We ran r2SCAN on an O atom (bonded to 2 In, 1 Ga and 1 Zn; 2.78 Å from the defect) at interstitial H (charge -1; as a hydroxyl; nearest metals In at 2.3 Å, Ga at 2.5 Å, In at 2.5 Å, Ga at 2.8 Å and Zn at 3.0 Å) in amorphous InGaZnO4 (cooled at 3 K/ps) (remark: not checked against measurements; a learned potential made the glass; metals trap two of the electrons, and in HSE06 such forms are almost never as stable as charge +1; without the cell's charged background, about 0.2 eV higher per unit of positive charge; with the core hole its sign may differ) and found that its initial-state contribution to the O 1s binding energy shift from the average over O atoms in the defect-free film is 0.58 eV and its initial-state contribution to the O 1s binding energy shift, referenced to the same atom with no defect present is 0.20 eV.
When gaseous SrCp (name: (cyclopentadienyl)strontium) is calculated with r²SCAN-D4//ωB97X-D3(BJ) (remark: not checked against measurements), the vertical ionisation energy (VIE) is 4.87 eV, the adiabatic IP is 4.82 eV, the EA_v is 0.58 eV, the EA_adiab is 0.66 eV and the negative-ion vertical detachment energy is 0.68 eV.
We ran rev-vdW-DF2//r²SCAN+rVV10 on the removal of one surface atom as RuF(g) on initially bare Ru(0001), after adsorbing 7.9 F per nm² (0.76 nm² cell) (remark: not checked against measurements; an upper bound) and found that its removal energy of the most easily removed site found, with surface species providing any ligands is 7.22 eV.
We ran HSE06 (partly with r²SCAN force constants) + T-matrix and Boltzmann transport on an Ir atom occupying an Al lattice site in wurtzite AlN (q = +2, defect density 1×10²⁰ cm⁻³, without phonon-carrier scattering, orientational average) (remark: the same calculation in r2SCAN missed its lab check on dopants that give free carriers; the defect's scattering is probably a little low; from a small supercell, whose images affect the defect strongly) and found that its lattice thermal conductivity suppression (1 − κ_L/κ_L,0) at 300 K is 71 % and its additional thermal resistivity at 300 K is 7.3 m K/kW.
We ran RPBE on the Σ29 (730)[001] symmetric tilt grain boundary in rock-salt TiN (remark: not checked against measurements) and found that its separation energy is 1.42 J m-2.
When a Cr atom occupying a Si lattice site in 4H-SiC (4H polytype, charge 0, spin 1, on the quasi-cubic site of Si, about C3v symmetry, nucleus: C with 4 Si at 1.88 to 1.89 Å, 3.64 Å from the atom with the most spin, mean of 6 alike) is calculated with r²SCAN on HSE06 geometries, the N↑ − N↓ in the atom's Voronoi cell is 0.000 electrons.
We ran PBEsol on the asymmetric 47° grain boundary (-1 0 1)/(0 0 -1) in MnP-type NiSi (remark: not checked against measurements; may depend on the cell's size) and found that its GB energy is 0.76 J m-2.
When cleavage along a (10-10) plane decorated with H interstitials in Si₃N₄ [#176] (β-Si3N4-type structure, 4.53 H per nm² or 1 per primitive cell of the plane, neutral cell, cut between atomic planes 1.24 Å apart, with Si outermost on both sides, with H in the crystal before cleaving) is calculated with r2SCAN (remark: on a k-mesh that may miss the band edges), the calculated band gap including any defect levels is 0.67 eV.
We ran r²SCAN with semicore states on a Zn atom (bonded to 4 O at 1.98 to 2.08 Å) in a-In–Ga–Zn–O with cation ratio In:Ga:Zn = 2:1:3 (pristine structure from quench run 1) (remark: such values missed their lab check; a learned potential made the glass) and found that its ⁶⁷Zn quadrupole coupling C_Q (eQV_zz/h) is 18.0 MHz.
When Nb at the Σ11 (332)[1-10] symmetric tilt grain boundary in bcc Mo (one solute atom per 0.93 nm²) is calculated with r2SCAN (remark: not checked against measurements), the E(solute at its most stable site on either fracture surface) − E(solute on a substitutional site in bulk Mo) is -0.19 eV.
We ran HSE06-D3(BJ)//r²SCAN+rVV10 on the etch step (*Si)SiF3 + HF(g) + NH3(g) → *SiH + NH3(g) + SiF4(g) (HF breaking the last Si-Si back bond, with NH3 as the proton's relay; once the site has reacted with 2 HF) on Si(110), with one H on each top Si atom (1.25 nm² cell) (remark: not checked against measurements) and found that its combined adsorption energy E_ads of both molecules in the pre-reaction complex (negative if favourable) is -0.90 eV.
We ran r²SCAN-D4/SMD//B3LYP-D4 with no outer waters on the aqueous conversion of [Mn(NH3)(OH)(H2O)4]⁺ (octahedral, sextet) to [Mn(NH3)(OH)(H2O)3]⁺ (trigonal bipyramidal, sextet) (water in the balanced reaction taken as liquid) (remark: not checked against measurements) and found that its standard ΔG at 25 °C is 2.2 kJ mol⁻¹.
When a freestanding (110)-oriented rutile GeO₂ (P42/mnm) film 3 cation layers thick (pristine surface) is calculated with r²SCAN+rVV10 (remark: not checked against measurements; the k-mesh can miss a band edge), the two-surface average ionization energy (IE) is 8.01 eV, the average electron affinity (EA) of the top and bottom surfaces is 6.02 eV and the calculated energy band gap (counting any surface states) is 1.99 eV.
When the gas-phase reaction ReO3(OtBu) → ReO3 + OtBu is calculated with CCSD(T)//PBE0-D3(BJ) (remark: not checked against measurements), the BDE_298 is 422.7 kJ mol⁻¹.
When the gas-phase reaction InMe3 + H2O → InMe2(OH) + CH4 is calculated with r²SCAN-D4//PBE0-D3(BJ) (remark: not checked against measurements; the barrier from the reactants' complex may be much higher), the ΔH^‡ at 298 K for one step, referenced to isolated reactants is 18.1 kJ mol⁻¹.
When perovskite-phase SrTiO₃ with Ba occupying 4 of the Sr sites in 8 formula units (one quasi-random cell, (001) film clamped to the lattice of SrMoO3, space group Cc, pseudocubic axes a ≤ b, single domain at 0 K and fixed strain) is calculated with r²SCAN+rVV10 with PBEsol's Born charges and ε∞ (remark: this method missed its lab check; for one orientation of the dopants; seems to include a switch that may be irreversible; the cell is polar, so this may be a frozen ferroelectric's response; r2SCAN+rVV10 missed a lab check of how strain shifts anatase's soft mode; omits the quantum motion that keeps real SrTiO3 non-polar), the induced polarization along the film normal at E = 1 MV/cm (softer bias polarity) is 32.82 μC cm⁻² and the energy stored per unit volume at a through-thickness field of 1 MV/cm of the softer polarity is 4.36 J/cm³.
We ran HSE06-D3(BJ)//r²SCAN+rVV10 with a CCSD(T) cluster correction on the reaction O-SiH(NMe2)2* + H → O-SiH(NMe2)* + HNMe2 (ligand's removal by a hydrogen atom; following O-H* + SiH(NMe2)3 → O-SiH(NMe2)2* + HNMe2; the grafted Si is bonded to one O of the surface) on α-cristobalite SiO2(101) with 4.9 single silanols per nm² (1.63 nm² cell) (remark: not checked against measurements; the saddle covers only part of the step) and found that its E_a (relative to the adsorbed state) is 0.51 eV, its transition state energy with respect to the isolated reactants is 0.52 eV and its max(E_j − E_i) over all states i and later states j of the reaction path, including the desorbed state is 0.52 eV.
We ran HSE06 (partly with r²SCAN force constants) + T-matrix and Boltzmann transport on a H atom occupying an As lattice site in zinc-blende BAs (defect charge -1, spin moment 1 μ_B, off-site H configuration, n_def = 1×10²⁰ cm⁻³, scattering by free carriers excluded) (remark: the same calculation in r2SCAN missed its lab check on dopants that give free carriers; leaves out scattering by the defect's spin or reorientation) and found that its LTC at 300 K with the defect modelled solely by its mass difference ΔM is 227 W/mK and its lattice thermal conductivity at 300 K with defect scattering from force-constant changes only is 101 W/mK.
We ran PBEsol ΔSCF on r²SCAN+rVV10 geometries on a C atom (bonded to O and 2 C, and to W of the surface) of intact adsorbed acetone on bare W(110) (coverage 0.88 per nm²) (remark: its lab check passed, but had no case like this) and found that its Fermi-referenced C 1s XPS binding energy calibrated to a single measured peak is 285.27 eV.
When an isolated neutral K–Ag atom pair (lowest unrestricted SCF solution located) is calculated with scalar-relativistic PBE0 (remark: unlike r2SCAN's), the number of unpaired electrons (n_α − n_β) at r = 0.4 Å is 2 and the number of unpaired electrons (n_α − n_β) at r = 0.45 Å is 2.
When near-interface trivalent silicon (two Si back bonds, one O back bond), HfO₂/SiO₂ bilayer on Si(001) (0.6 Å into the Si from interface 1, the upper (001) face of Si against SiO2, total charge 0, reaction: Si• + H2O → Si-OH + H) is calculated with HSE06 (remark: one path at one site in one model; the released atom ends up bonded, not free; an end point may not be fully relaxed; not checked against measurements), the apparent reaction barrier measured from the isolated neutral dangling bond and gaseous H₂O is 0.62 eV.
When an O atom (bonded to 2 Si at 1.61 to 1.62 Å with an angle of 170°; 2.3 Å from the defect's centre; 2.1 Å into the amorphous SiO2 from the interface) at an O vacancy (charge 0; 0.2 Å into the amorphous SiO2 from the interface) in a stack of SiO2 on Si(001) (model 2) is calculated with r²SCAN ΔSCF on HSE06 geometries (remark: atoms' shifts narrowly missed their lab check; one small model of the interface), the O 1s chemical shift from the average binding energy in the bulk-like region of the amorphous SiO₂ in the absence of the defect is -0.47 eV.
We ran scalar-relativistic MP2 on an isolated neutral Sr–Zr atom pair (lowest state found, referenced to the free atoms) (remark: not checked against measurements; less sure, as one determinant describes the pair poorly) and found that its E_int at R = 2.4 Å is 1.320 eV and its E_int at R = 2.6 Å is 0.547 eV.
When the reaction Ti(N(CH3)2)3(Cp)* → Ti(CH3NCH2)(N(CH3)2)2(Cp)* + H* on Si-terminated C54-TiSi2(111) is calculated with r²SCAN+rVV10//rev-vdW-DF2 (remark: the same calculation in rev-vdW-DF2 missed its lab check; the barrier may be too low, as DFT didn't follow the whole path), the forward activation barrier from the adsorbed reactant is 1.12 eV and the saddle-point energy with respect to the gaseous reactant is -0.24 eV.